Computed values

r2SCAN with spin-orbit coupling gives HgIn2Se4 in I-42m a fraction of the CBM spin texture along a single axis (r2SCAN) of 50 % and a valence-band-edge valley splitting calculated with r²SCAN of 0.000 meV.